crystal & symmetry & system & method & remark & result \\
\hline
amorphous HfO$_2$ with 6.7 OH groups/nm² & - & C atom (in C6H18N3Zr; bonded to 3 H and N; one of 6 alike) of the adsorbed product of the step O-H* + Zr(NMe2)4 → O-Zr(NMe2)3* + HNMe2, adsorption density 0.84 nm⁻² & r2SCAN+rVV10 & one small patch, and a learned potential made the glass; the product may have lower forms & shortest bond length C-H 1.09 Å; longest bond length C-H 1.10 Å; bond length C-N 1.45 Å; height above the adsorbate-free surface's top heavy atom -0.3 Å \\
θ-TaN & P-6m2 & Ni on Ta's site next to a vacancy of Ta, in the lowest form on its migration path & PBEsol & a rival form or path lies close; not checked against measurements & relaxation volume -4.3 Å³ \\
β-Si$_3$N$_4$(0001) with NH$_2$ and NH coverages of 6.0 and 6.0 nm⁻² & - & band of the bend of NH bonded to two Si (one mode per cell) at the reacting site after the step N-H* + N-HfCl3* → (N)2HfCl2* + HCl (earlier: HfCl4 binds at N-H and loses Cl as HCl), computational cell 1.5 nm² in area & r2SCAN+rVV10 & not checked against measurements; the product may have lower forms & infrared intensity (per cell, field normal to the surface) 5.8 km/mol \\
oxygen vacancy in amorphous InGaZnO$_4$ (cooling rate 270 K/ps) & - & 168-atom supercell, sample 8 & r2SCAN + transition-state theory & a learned potential made the glass; not checked against measurements; corrected for the glass's own relaxation & activation energy of the defect's diffusivity (charge +2, 100 to 400 °C) 1.10 eV; log10 of the diffusivity's Arrhenius prefactor in cm²/s (charge +2, 100 to 400 °C) -1.7 \\
Janus monolayer of SnS-type SiGeTe$_2$ with the SiTe half above and the GeTe half below & - & paraelectric reference structure, lattice constants of the ferroelectric phase & PBEsol & not checked against measurements; the gap closes, so it's sensitive to the k-mesh & energy relative to the polar form 29.91 meV per 4-atom cell \\
amorphous In-Ga-Zn-O (In:Ga:Zn = 3:2:1) & - & O atom (bonded to 2 Ga and 1 Zn; 2.54 Å from the defect) at interstitial H (charge -1; as H on metal; nearest metals Ga at 1.7 Å, Ga at 1.9 Å, Ga at 2.8 Å, Ga at 2.9 Å and In at 3.3 Å) & r2SCAN & such values missed their lab check; a learned potential made the glass; usually not the lowest form at this charge & quadrupole coupling C_Q of ¹⁷O 6.24 MHz; field-gradient asymmetry η 0.27 \\
amorphous Ga-Zn-O with Ga:Zn = 5:1 & - & O atom (bonded to 3 Ga; 2.87 Å from the defect) (the lower in coupling of 2 such) at an O vacancy holding one H (charge +1; as H on metal; the missing O was bonded to 3 Ga and 1 Zn; nearest metals Ga at 1.7 Å, Ga at 2.1 Å, Ga at 2.3 Å, Zn at 2.8 Å and Ga at 3.5 Å) & r2SCAN & such values missed their lab check; a learned potential made the glass & quadrupole coupling C_Q of ¹⁷O 5.51 MHz; field-gradient asymmetry η 0.26 \\
Pca2_1 Hf$_{0.5}$Zr$_{0.5}$O$_2$(111) ferroelectric capacitor with Rh(111) electrodes under short-circuit boundary conditions & - & 6 cation planes thick, ordered alloy, fcc Rh strained to fit the film, abrupt single-domain model, polarization counted from cubic fluorite, with 1/2 N added for each outermost cation at its top interface, at the top electrode & PBEsol with a finer k-mesh on r2SCAN+rVV10 geometries & the same calculation in r2SCAN+rVV10 missed its lab check; includes any change in the interface's bonding & change in the electron barrier on polarization switching (pointing away from the electrode minus toward it) 0.29 eV \\
S adsorbed on Mo(100) & - & 1.3 S/nm², most stable site & BEEF-vdW on rescaled rev-vdW-DF2 geometries & the same calculation in rev-vdW-DF2 missed its lab check on pure metals & adsorption energy (S taken from gaseous H2S minus H2, negative if exothermic) -3.22 eV \\
aluminum nitride & - & calcium–hydrogen complex (Ca$_{\mathrm{Al}}$–H$_{\mathrm{i}}$), total magnetic moment 0 μB for q = 0 and 1 μB for q = -1, metastable configuration at q = -1 & r2SCAN + one-dimensional multiphonon theory with HSE06 coupling & one charge is never the lowest (negative U); one vibration describes it poorly; from an extrapolated curve; such values missed their lab check badly, and real capture can be far faster & direct multiphonon capture cross-section at 300 K (electron capture at charge 0) 3.2e-23 cm² \\
rhombohedral ordered PbZr$_{0.5}$Ti$_{0.5}$O$_3$ & R3m & erbium replacing lead, Wyckoff 3a site, 9-fold coordinated by O, mean neighbour distance 2.77 Å & HSE06 & - & distance from the Er atom to its nearest neighbour, O (charge +1) 2.22 Å; displacement of the Er atom from the lattice site (charge +1) 0.41 Å; distance from the Er atom to its nearest neighbour, O (charge 0) 2.26 Å; displacement of the Er atom from the lattice site (charge 0) 0.52 Å \\
decomposition of CH$_2$CHCH* to C$_2$H$_2$* + CH$_2$* on Si-terminated NiSi$_2$(111) with an overlayer of 15.6 Si atoms nm⁻² & - & slab area 1.15 × 10⁻¹⁴ cm² per cell & RPBE//rev-vdW-DF2 & the barrier may be too high, as the path starts above the reactants' lowest state; the surface itself rearranges & energy of the transition state less that on the clean surface, both relative to the gas -0.04 eV \\
bare Ir(111) & - & ordered monolayer of the sulfonic acid C12H26O3S (R-SO3H → RSO3* + ½ H2, R = dodecyl), 3.93 molecules per nm², 1 per cell & rev-vdW-DF2 & this kind of calculation missed its lab check; such changes were mostly too negative & change in work function on coating -0.44 eV \\
reaction Ni(iPr-amd)2(g) + Al(CH3)3(g) + 1/2 H2(g) → NiAl(s) + 2 CH3CH(CH3)NC(CH3)NC(CH3)CH3(g) + 3 CH4(g) & - & iPr-amd: N,N'-diisopropylacetamidinate & ωB97M(2) with measured sublimation enthalpies and rev-vdW-DF2's formation energy of the solid & the same calculation in ωB97M-V missed its lab check & reaction enthalpy at 298 K -2.14 eV \\
baddeleyite (zirconia) & - & carbon–titanium complex (C$_{\mathrm{O}}$–Ti$_{\mathrm{Zr}}$), charge +1, spin 1/2, on the O site with 3 Zr at a mean 2.09 Å, about C1 symmetry, nucleus: Ti with 1 C at 1.97 Å and 6 O at 1.98 to 2.28 Å, part of the defect, 1.97 Å from the atom with the most spin & DD-PBE0 on HSE06 geometries & this charge is never the stable one & net spin on the atom (in its Voronoi cell) 0.092 electrons \\
chlorine-passivated Si$_{0.5}$Ge$_{0.5}$(100)-2×1 surface with a single Cl bonded to every dimer atom & - & etch step (*Si)GeCl3 + *Si-Cl → *Si-*Si + GeCl4(g), where the two that stay were already bonded before the step (GeCl4 leaving, with a neighbour's Cl; once the site has reacted with 2 HCl), at the germanium atom originally bound to chlorine at 2.15, 2.16 and 2.16 Å and to silicon at 2.45 Å, with the 2.45 Å bond being cleaved, 1.22 nm² slab model & HSE06-D3(BJ)//r2SCAN+rVV10 & r2SCAN+rVV10 missed its lab check on desorption; includes the strain of a crowded layer; may include the relief of strain in an etched pit; one random arrangement of the alloy & reaction energy (to the separated products) 1.90 eV; desorption energy of the gaseous product 0.54 eV \\
gaseous MoOCl(OtBu) & - & name: (tert-butoxo)chlorooxomolybdenum & binary-encounter-Bethe (BEB) theory on G0W0 levels//ωB97X-D3(BJ) & not checked against measurements & peak total electron-impact ionization cross section 22.7 Å²; electron energy at the peak of the ionization cross section 78 eV \\
gallium nitride & - & rhodium interstitial, charge +2, spin 1/2, about Cs symmetry, nucleus: Ga with 4 N at 1.82 to 2.11 Å and 1 Rh at 2.30 Å, 2.3 Å from the atom with the most spin, mean of 2 alike & HSE06 & the isotropic part lacks core polarization & principal ⁶⁹Ga hyperfine value (smallest in size) -39.1 MHz; principal ⁶⁹Ga hyperfine value (middle in size) -45.3 MHz; principal ⁶⁹Ga hyperfine value (largest in size) -48.8 MHz \\
bare Cu(111) & - & Co atom (bonded to 3 C and N, and to 3 Cu of the surface) of intact adsorbed Co(CO)3(NO), coverage 1.14 per nm² & RPBE ΔSCF on r2SCAN+rVV10 geometries & not checked against measurements; less sure for a transition metal in a compound & core-level Co 2p3/2 binding-energy shift (relative to Co bonded to N and 3 C in gaseous Co(CO)3(NO), after adding the adsorbate-free surface's work function) -3.34 eV \\
Si–O bond-breaking reaction of the SiO$_2$ model cluster Si(OSiH$_3$)(OH)F-OSiH$_3$ with HF and H$_3$PO$_4$ in water & - & associative reaction path, 1 M etchant as a preformed complex, 3 added explicit waters & ωB97M-V/SMD//B3LYP-D4 & this method missed its lab check & Gibbs energy of the reactant complex relative to the separated reactants (25 °C) 27.1 kJ/mol; Gibbs energy of the first transition state relative to the separated reactants (Si-F forms and H transfer, 25 °C) 37.8 kJ/mol; Gibbs energy of the second transition state relative to the separated reactants (H transfer, 25 °C) 37.7 kJ/mol; Gibbs energy of the second intermediate relative to the separated reactants (adduct, 25 °C) 30.1 kJ/mol; Gibbs energy of the third transition state relative to the separated reactants (Si-O breaks, 25 °C) 36.1 kJ/mol; Gibbs energy of the product complex relative to the separated reactants (25 °C) 19.0 kJ/mol \\
excess Sb atom in non-crystalline W$_{50}$Si$_{20}$N$_{30}$ & - & largest interstitial voids as initial sites, relaxed, arithmetic mean over sites & RPBE on r2SCAN geometries & the same calculation in r2SCAN missed its lab check; a learned potential made the glass; a lower path may be missing; an estimate, as the glass settled further at some sites; other atoms move most in some hops; single hops understate the barrier to diffusion & solution energy at the easiest hop's saddle (against bulk Sb) 2.89 eV \\
trigonal Ni$_2$Al$_3$ & P$\bar{3}$m1 & random distribution of Cl on the Ni sublattice, c = 6.0/100 per lattice site, or 15% relative to Ni sites only & r2SCAN on PBEsol geometries & the lattice partly rebuilt itself on relaxing & density of states at the Fermi level 0.23 states/(eV atom) \\
cubic scandium oxide & Ia$\bar{3}$ & vanadium replacing scandium, substitutional on Wyckoff site 24d with 6 oxygen atoms around it at a mean 2.12 Å, each species in equilibrium with its pure element & r2SCAN with HSE06 band edges & not checked against measurements & formation energy with Fermi level in mid gap 3.24 eV; most stable charge with Fermi level in mid gap 0.00 e \\
interstitial H in amorphous In-Si-Zn oxide (In:Si:Zn = 3:1:2) & - & 145-atom sample no. 6, Fermi level at the conduction band minimum, against ½H2 & HSE06 & a learned potential made the glass; the activation energy is too high, to judge by measurements on In-Ga-Zn oxides & lowest formation energy plus long-range migration barrier (charge +1) 0.29 eV \\
amorphous In-Zn oxide (In:Zn = 1:3) & - & Zn atom (bonded to 4 O and 1 H; to 4 O without the defect; 2.24 Å from the defect) at interstitial H (charge -1; as H on metal; nearest metals Zn at 1.7 Å, In at 1.9 Å, Zn at 2.2 Å, In at 2.5 Å and Zn at 2.9 Å) & LAK on r2SCAN geometries & such values missed their lab check; a learned potential made the glass; usually not the lowest form at this charge & quadrupole coupling C_Q of ⁶⁷Zn -13.5 MHz \\
third intermediate in the aqueous cleavage of the Si-Si bond of SiH(SiH3)F-SiH3 (a cluster model of silicon) by NH2O⁻ & - & 3 further explicit waters, etchant at 1 mol/L, associative path; at this point: with the bond broken and a new group on the center & B3LYP-D4/C-PCM & - & Si-Si distance (bond to the leaving group) 4.408 Å \\
amorphous In-Ga-Zn-O (In:Ga:Zn = 4:1:1) & - & In atom (bonded to 5 O; to 6 O without the defect; 2.29 Å from the defect) at an O vacancy (charge +2; the missing O was bonded to 3 In and 2 Zn; nearest metals In at 2.3 Å, Zn at 2.5 Å, In at 2.5 Å, Zn at 2.5 Å and In at 2.6 Å) & HSE06 on r2SCAN geometries & such values missed their lab check, which had only other elements; a learned potential made the glass; includes a lasting rearrangement of the glass & quadrupole coupling C_Q of ¹¹⁵In 197 MHz \\
a Ge dangling bond (backed by three Ge) near the interface of GeO2 on Ge(110) & - & 0.9 Å into the Ge from interface 1, total charge 0, reaction: Ge• + H2 → Ge-H + H & r2SCAN & one path at one site in one model; may include a change elsewhere in the stack; not checked against measurements & reaction energy from separated reactants to separated products 1.54 eV \\
diamond (Fd-3m) with Sn_C defects at a concentration of 1.4×10²¹ cm⁻³ (site fraction 0.781%) & - & neutral dopants in a periodic supercell, undoped r2SCAN lattice parameters, without SOC & HSE06 on r2SCAN geometries & not checked against measurements & shift of the valence band edge on doping (aligned at the host's cores) 0.416 eV; spectral weight kept by the valence band edge 59 %; share of the valence band edge on Sn 14 %; shift of the conduction band edge on doping (aligned at the host's cores) -0.017 eV; spectral weight kept by the conduction band edge 96 %; share of the conduction band edge on Sn 2.7 % \\
WSe$_2$ multilayer of 6 layers in the AbA BcB AbA CaC AbA BcB stacking order & - & atomic planes listed from the bottom, A/B/C for anions and a/b/c for cations & r2SCAN+rVV10 & not checked against measurements & share of the valence band maximum on layer 6 from the bottom 2 %; conduction band minimum relative to the vacuum above (at 0.56 of the way from Γ to K) -3.881 eV; share of the conduction band minimum on layer 1 from the bottom 3 %; share of the conduction band minimum on layer 2 from the bottom 9 %; share of the conduction band minimum on layer 3 from the bottom 25 %; share of the conduction band minimum on layer 4 from the bottom 38 % \\
AlClF* → AlCl* + F* step on Al-terminated D0₂₃-ZrAl$_3$(110) & - & - & harmonic transition-state theory on rev-vdW-DF2 & this method missed its lab check on barriers & log10 of the forward rate constant in s⁻¹ (200 °C) 7.6; log10 of the forward rate constant in s⁻¹ (300 °C) 8.6; log10 of the forward rate constant in s⁻¹ (400 °C) 9.2; log10 of the backward rate constant in s⁻¹ (300 °C, per site at unit coverages) 10.7 \\
amorphous In-Zn-O with In:Zn = 1:2 & - & O atom (neighbours In at 2.13 Å (which has 6 O), In at 2.17 Å (5 O), In at 2.27 Å (6 O), In at 2.27 Å (6 O)), quenched, defect-free, sample ID 3, 1 eV broadening applied, energy calibrant: measured ZnO peak & r2SCAN with half a core hole & not checked against measurements; a learned potential made the glass & peak cross-section of the O K-edge absorption (1st of 2 peaks) 1.13 Mb; peak cross-section of the O K-edge absorption (2nd of 2 peaks) 1.24 Mb \\